* monoclinic Rb2Te5(001) slab (space group C2/m), 15.3 Å slab: DFT-LDA ionization energy 3.45 eV
* tetragonal RaBe2P2(100) slab (space group I4/mmm), 9.4 Å slab: HSE ionization energy 4.17 eV